* InGaMgO4 in R3m, neutral Mg vacancy, 28-atom cell: GGA-PBE mean radial displacement of the defect's first coordination shell (positive outward) 0.157 angstrom, maximum host-atom displacement 0.182 angstrom
* tetragonal W2B in I4/mcm: DFT-LDA (remark: doubtful: it includes the strain energy of another functional's geometry) ΔHf -0.32 eV atom⁻¹ [observed: formation enthalpy = -0.231 eV/atom (tetragonal, 298 K)]
* Sb4S3Te3 in P1, Pb substituting for Sb (site 2 of 4), 1 in 12: GGA-PBEsol lattice parameter along the a axis 4.075 angstrom, b 6.991 angstrom, unit cell dimension c 10.23 angstrom, avg. dopant–NN distance (6 neighbors) 3.055 angstrom, relative variation of the volume per atom 1.156 %
* hexagonal WVS4 in P-6m2: GGA-PBE density of states N(E) averaged over approximately EF ± 0.4 eV 0.260 states/eV per atom, spin polarization P close to the Fermi level -24.31 %, maximum atom-resolved spin moment 0.965 Bohr magnetons
* rhombohedral BiSbTe3 in R3m, 2D form, 2-layer slab: MACE-MPA-0+D3(BJ) (machine-learned potential) cleaving energy 0.50 J/m²
* 3R-TaS2, 2D form, 2-layer slab: optB88-vdW density of states N(E) averaged over approximately EF ± 0.2 eV 0.774 states/eV per atom
* Pb4SnSe2Te3 in Cm, neutral He interstitial, 30-atom cell, from the pure elements: r²SCAN defect formation energy 0.76 eV
* monoclinic Fe2NiC in Cc: PET-OMat-S (machine-learned potential) bulk modulus B0 200 GPa
* tetragonal PdNiGe in P4/nmm, (001) facet, 6.2 Å thick: GGA-PBEsol γ_surf 1.26 J/m²
* rhombohedral PbLa2TiO6 in R-3, Sb_Ti, 1 in every 4 substituted: GGA-PBE net magnetic moment of the simulation cell (spin only) 1 Bohr magnetons, maximum atom-resolved spin moment 0.063 Bohr magnetons
* orthorhombic Li2TaNbO6 in Amm2, (010) facet, 6.6 Å thick: GGA-PBE computed direct band gap 3.917 eV
* monoclinic SnCSi6 in Pm: GGA-PBE density ρ 3.295 g/cc, mean distance to the closest neighbouring atom 2.177 angstrom, mean Sn–neighbor distance (4 nearest neighbors) 2.598 angstrom, mean C–neighbor distance (4 nearest neighbors) 2.009 angstrom